Compound	Symmetry	System	Method	Result
VCu2TeS3	Cm	under biaxial strain of +1.5% in the (001) plane	rVV10	lowest zone-centre optic mode frequency (negative when imaginary) 72.71 cm^-1
Mg2Cd3Te5	R3m	-	HSE06 hybrid DFT	a-axis lattice constant 4.617 Å; lattice constant c 56.40 Å; mass density 4.899 g/cm³; average nearest-neighbor distance 2.816 Å; smallest first-neighbour distance of tellurium 2.800 Å; longest Te–neighbour distance in the first coordination sphere 2.844 Å
Ti4N3	Cmmm	-	MACE-MPA-0 (machine-learned potential)	formation enthalpy -1.62 eV per atom
InGeTe2	R-3m	+3% biaxial strain in the (0001) plane, other dimensions held	r2SCAN meta-GGA	lowest zone-centre optic mode frequency (negative when imaginary) -45.98 cm^-1
Ti2Ba3O7	Fmm2	uniaxial strain ∥ [010]: -2.25%	r2SCAN meta-GGA	lowest zone-centre optic mode frequency (negative when imaginary) 80.08 cm^-1; ⟨ε∞⟩ 4.804; n_avg (long-wavelength limit, mean over directions) 2.192
ordered Ge0.1Sn0.9	R3m	-	r2SCAN meta-GGA	atomic volume 34.1 A^3/atom
Ru3TaGe2	P4/mmm	uniaxial strain ∥ [001]: +1.6%	vdW-DF3-opt1	density of states within about 0.2 eV of the Fermi energy 0.608 states/eV per atom
TlNaS	P3m1	-	HSE06 hybrid DFT	calculated direct gap Eg,dir 2.226 eV; hole effective mass mh* harmonically averaged over directions 0.786 m₀; GH 4.86 GPa; Hill Young's modulus EH 12.53 GPa; stiffness matrix element C11 26.32 GPa; stiffness matrix element C12 6.60 GPa